With r²SCAN ΔSCF on HSE06 geometries, we obtain for an As atom (bonded to 1 H at 1.50 Å, 1 As at 2.48 Å, 1 Ga at 2.57 Å and 1 In at 2.66 Å; 1.4 Å into the In0.5Ga0.5As from the interface) in a stack of Al₂O₃ on arsenic-terminated (001) In₀.₅Ga₀.₅As (remark: atoms' shifts narrowly missed their lab check; one small model of the interface; the alloy is an ordered stand-in) an As 3d BE shift (reference: mean peak position inside the In₀.₅Ga₀.₅As) of 1.02 eV.
Calculations on the reaction BH3(g) → BH2* + H* (dissociative adsorption) at the two atoms of one dimer (bare Si and bare Si) on adsorbate-free Si₀.₅Ge₀.₅(001)-(2×1) with its in-plane lattice constrained to that of Si (−2.0%) (2.36 nm² cell) with r²SCAN+rVV10 (remark: one random arrangement of the alloy) yield a bond distance of the new B-Si bond in the product state of 1.94 Å and a bond distance of the new H-Si bond in the product state of 1.50 Å.
With ωB97M(2)//PBE0-D3(BJ), we obtain for the gas-phase reaction Co(iPr-amd)2 → Co(iPr-amd)(CH3) + CH3CH(CH3)NC(CH3)NCHCH3 (iPr-amd: N,N'-diisopropylacetamidinate) (remark: the same calculation in ωB97M-V missed its lab check on main-group barriers; the saddle lies below the separated products) an activation enthalpy at 298 K (one step) of 212.6 kJ/mol.
With DFT-r2SCAN, we obtain for an In atom (bonded to 6 O; 3.29 Å from the defect) at interstitial H (charge -1; as H on metal; nearest metals Ga at 1.7 Å, Zn at 1.7 Å, Ga at 3.0 Å, In at 3.3 Å and Ga at 3.4 Å) in non-crystalline InGaZnO₄ (remark: not checked against measurements; a learned potential made the glass; the structure isn't a minimum in HSE06; usually not the lowest form at this charge; without the cell's charged background, about 0.2 eV higher per unit of positive charge; with the core hole its sign may differ) a ΔEB(In 1s, initial state) with respect to the pristine-film In average of -0.27 eV and an In 1s binding energy shift without final-state effects, relative to the same atom in the absence of the defect of -0.16 eV.
Calculations on the gas-phase ion-pair formation e⁻ + SnH3(NMe2) → SnH3⁻ + NMe2⁺ + e⁻ with ωB97M-V//ωB97X-D3(BJ) (remark: not checked against measurements; a ground state's spin is unsure; the ion is taken intact, though it has a lower isomer) yield a thermodynamic energy threshold E_thr at 0 K of 9.47 eV.
With HSE06 on r²SCAN geometries, we obtain for an O atom (bonded to 3 Ga; 3.99 Å from the defect) at interstitial H (charge +1; as a hydroxyl; nearest metals Ga at 2.5 Å, In at 2.7 Å, Zn at 2.7 Å, In at 2.9 Å and Ga at 2.9 Å) in a-InGaZnO (In:Ga:Zn = 1:2:1) (remark: such values missed their lab check; a learned potential made the glass) a ¹⁷O NMR quadrupolar coupling parameter C_Q of 6.07 MHz.
With DFT-r2SCAN, we obtain for a Ga atom (bonded to 6 O; to 5 O without the defect; 3.50 Å from the defect) at interstitial H (charge -1; as a hydroxyl; nearest metals Ga at 2.4 Å, Ga at 2.4 Å, Ga at 2.8 Å, Ga at 3.2 Å and Ga at 3.4 Å) in non-crystalline Ga₂O₃ (remark: not checked against measurements; a learned potential made the glass; metals trap two of the electrons, and in HSE06 such forms are almost never as stable as charge +1; includes a lasting rearrangement of the glass; without the cell's charged background, about 0.2 eV higher per unit of positive charge; with the core hole its sign may differ) a ΔEB(Ga 1s, initial state) with respect to the pristine-film Ga average of 0.10 eV and a Ga 1s binding energy shift without final-state effects, relative to the same atom in the absence of the defect of -0.37 eV.
Calculations on an O atom (bonded to Mo, and to Zr of the surface) of intact adsorbed MoO2Cl2 on hydroxylated (1̄11) face of monoclinic-phase ZrO₂ bearing 4.5 bridging OH groups per square nanometer (coverage 0.75 per nm²) with r²SCAN on r²SCAN+rVV10 geometries (remark: a bond of the surface opens) yield a ground-state Bader charge of O of -0.96 e, a QTAIM charge of O in the presence of the core hole, including the hole's charge of -0.65 e and a ΔN_Bader of the adsorbate (core-hole state minus ground state, overestimates charge transfer) of 0.32.
Calculations on C on Al's site next to a vacancy of Al in alpha-Al2O3 in R-3c (charge +1, spin 3/2, about C1 symmetry) with DFT-HSE06 (remark: a state with opposed spins is lower; the ground state is unsure) yield a total net spin on aluminum atoms of -0.05 electrons, a total net spin on carbon atoms of 0.00 electrons and a total net spin on oxygen atoms of 3.05 electrons.
Calculations on a Ga atom (bonded to 4 O; 2.65 Å from the defect) at an O vacancy (charge +2; the missing O was bonded to 3 Ga; nearest metals Ga at 2.1 Å, Ga at 2.6 Å, Ga at 2.7 Å, Ga at 3.1 Å and Ga at 3.4 Å) in amorphous indium gallium oxide with an atomic In:Ga ratio of 1:5 with DFT-r2SCAN (remark: not checked against measurements; a learned potential made the glass; includes a lasting rearrangement of the glass; without the cell's charged background, about 0.2 eV higher per unit of positive charge; with the core hole its sign may differ) yield a ΔEB(Ga 1s, initial state) with respect to the pristine-film Ga average of 0.30 eV and a Ga 1s binding energy shift without final-state effects, relative to the same atom in the absence of the defect of 0.06 eV.
With RPBE, we obtain for diffusion of the Sc self-interstitial along the Σ11 (113)[1-10] symmetric tilt grain boundary in L12 Al3Sc (remark: not checked against measurements; a path might leave an antisite behind; may depend on the cell's width; the defect's lowest form includes an antisite, and might come apart) an excess migration barrier over bulk for the easiest direction of 0.64 eV and a migration barrier in the easiest direction minus the bulk's, plus the segregation energy of -1.25 eV.
Calculations on the etch step (*O)Si(CH3)3 + HCl(g) → *OH + SiCl(CH3)3(g) (HCl breaking the last Si-O back bond) on tetragonal α-cristobalite SiO₂(101) slab covered by 2.4 OSi(CH3)3 and 2.4 OH per nm² (1.63 nm² cell) with ωB97M-V//r²SCAN+rVV10 with a CCSD(T) cluster correction (remark: not checked against measurements) yield a pre-reaction adsorption energy, negative for a bound state of -0.44 eV, a net reaction energy including product desorption, relative to the separated reactants of 0.16 eV, a reaction energy with products still adsorbed, relative to the separated reactants of -0.35 eV and an energy change on desorption of the gaseous product of 0.51 eV.
With r²SCAN+rVV10, we obtain for the etch step *ReF2 + *F → ReF3(g) (the Re is an adatom, and takes F from the terrace) on Re(0001) bearing 1.0 terrace F per nm² (1.05 nm² cell) a zero-point vibrational energy correction to the activation barrier of -0.01 eV.
Calculations on the B–I pair (neutral atoms, isolated) (lowest electronic state found, relative to the separate atoms) with scalar-relativistic LDA (remark: not checked against measurements; the basis may hold a barely bound electron too tightly) yield a V(r = 0.15 Å) of 8741.5 eV.
With DD-r²SCAN, we obtain for Ga on Si's site next to In on Si's site in diamond cubic Si in Fd-3m (in its lowest form at each charge) (remark: the pair may not be bound) a relaxation volume for q = -2, EF at the VBM of 13.9 Å^3, a relaxation volume in charge state -2 with the Fermi level at the conduction band minimum of 19.3 Å^3, a dE_f/dε_∥ ((001) biaxial strain, tension positive, charge state -2, EF = E_VBM) of -109 meV/%, a dE_f/dε for uniaxial stress ∥ [110] (ε > 0 in tension, q = -2, EF = E_VBM, min. over orientations) of -53 meV/% and a max. dE_f/dε over orientations (uniaxial stress ∥ [110], tensile ε > 0, q = -2, EF = E_VBM) of -49 meV/%.
With transition-state theory on r²SCAN+rVV10, we obtain for methoxo(methyl)bis(methylcyclopentadienyl)hafnium adsorbed on a full inhibitor layer of (dimethylamino)trimethylsilane (bound by SiMe3(NMe2) → SiC5H14N* + ½ H2; 2.0 per nm²), less one molecule per cell, on bare W(110) slab (1.48 nm² cell, gas at 10 Pa) (remark: not checked against measurements; with estimated vibrations) a log10 of the fractional coverage of physisorbed or chemisorbed intact molecules in equilibrium with the gas at 250 °C, not counting reactions of 0.0.